At the PBEsol+DMFT level, the Al_Cu defect in a sheet of CrCu2Se4 (1-in-8 replacement) shows a largest local d moment surviving at long times in the paramagnet of 1.129 Bohr magnetons and a max. d-shell μ_inst of 2.137 Bohr magnetons.
At the SG4 level, hexagonal AsNb3Se3 (space group P63/m, #176) shows a near-Fermi-level density of states (DOS, window half-width ≈ 0.4 eV) of 0.454 states/eV per atom.
According to TASK, a (11-20)-oriented surface of hexagonal CaHg2 (space group P6/mmm, #191) (12.2-Å-thick slab) (remark: doubtful) has a near-Fermi-level density of states (DOS, window half-width ≈ 0.2 eV) of 0.580 states/eV per atom.
According to DFT (PBEsol), tetragonal Br2K2ORb2 (space group I4/mmm, #139) has a bulk modulus K of 16 GPa.
At the DFT (PBEsol) level, the (100) surface of Sc2PdSi2 (space group P4/mbm) (9.5 Å film) shows a computed band gap of 0.00 eV.
According to DFT-LDA, the (100) surface of Zr2Co2Sn (space group Cmmm) (7.8 Å film) has a near-Fermi-level density of states (DOS, window half-width ≈ 0.2 eV) of 0.797 states/eV per atom.
At the HSEsol level, a (001)-oriented surface of monoclinic Mg3PdZn (space group C2/m, #12) (11.3-Å-thick slab) shows a computed band gap of 0.00 eV.
At the HSE06 hybrid DFT level, the (100) surface of Y3Fe2B2N3 (space group I4/mmm) (5.1 Å film) (remark: doubtful: it includes the strain energy of another functional's geometry) shows a surface energy of 2.15 J m-2.